DFT results

Within GGA-PBE, tetragonal O8 Si1 Sn1 Ti2 (space group I4̄m2) (remark: doubtful) is found to have an electron effective mass m* of 1.22 m₀.
Within DFT-LDA, the (110) surface of MnNiZn2 (space group P4/mmm) (3.7 Å film) is found to have a mean distance to the closest neighbouring atom of 2.422 angstrom, a distance between the top and bottom atomic planes of the slab of 2.103 angstrom and a smallest interatomic separation of 2.400 angstrom.
The (11-20) surface of Au2In3Sn (space group R3m) (9.3 Å film) was studied in GGA-PBE (remark: doubtful), where its near-Fermi-level density of states (DOS, window half-width ≈ 0.2 eV) equals 0.475 states/eV per atom.
monoclinic Bi3 S2 Sb1 Se3 Te1 (space group Cm) was studied in PET-OMAD-S (machine-learned potential) (remark: doubtful: it includes the strain energy of another functional's geometry), where its ΔE_mix vs. Cm Bi₃SbS₂Te₄ and Cm Bi₃SbS₂Se₄ equals -9.441 meV atom⁻¹.
A free-standing 2D crystal of hexagonal Hf1 Se2 (space group P6₃/mmc) (2-layer) was studied in DFT-LDA, where its IP equals 6.28 eV.
A free-standing 2D crystal of monoclinic Hf2 S1 Se5 Zr1 (space group Cm) (2-layer) was studied in rev-vdW-DF2, where its IP equals 5.79 eV.
The (110) surface of B1 ZnO (9.1 Å thick film) was studied in r²SCAN, where its calculated VBM–CBM gap equals 0.46 eV. Experiment gives bulk ZnO (hexagonal) a band gap of 3.3 eV (298 K, direct, approximate).
Within GGA-PBEsol, triclinic H6 Na2 O10 S1 Se1 (space group P1) is found to have a ΔEf of -1.29 eV per atom.
Within GGA-PBE, a calcium-on-lutetium substitution (Ca(Lu)) in trigonal La1 Lu1 O3 (space group P3m1) (substituted fraction x = 1/6) is found to have a substitution energy of 3.72 eV.
The (010) surface of monoclinic ordered AlP₀.₄As₀.₆ (space group Cm) (4.0 Å thick film) was studied in HSE03, where its IP equals 6.14 eV.
monoclinic Al1 In2 N4 Sc1 (space group Cm) was studied in GGA-PBEsol, where its ΔEf equals -0.74 eV per atom.
Within GGA-PBEsol, the (112̄0) surface of rhombohedral Hg1 Mg1 Se1 Te1 (space group R3m) (8.9 Å thick film) is found to have an electron affinity of 4.05 eV.
Within PBEsol+D3(BJ), monoclinic Al3 As3 Ga2 In1 P3 (space group Cm) is found to have a harmonic mean of the directional hole effective masses of 0.215 m₀.
A neutral molybdenum vacancy defect (Vac(Mo)) (site 4 of 5) in trigonal Mo5 P7 Ta1 W1 (space group P3m1) (42-atom supercell, elemental reference states) was studied in GGA-PBEsol (remark: doubtful: it includes the strain energy of another functional's geometry), where its E_f equals 2.68 eV.
hexagonal Mg1 O3 Zn2 (space group P6₃mc) was studied in r²SCAN, where its unit-cell edge length a equals 3.251 angstrom and its unit-cell parameter c equals 15.48 angstrom.
Within PET-MAD-S 1.6 (machine-learned potential), the (112̄0) surface of trigonal Al1 As3 Ga2 (space group P3m1) (10.2 Å thick film) is found to have an E_surf of 0.74 J m⁻².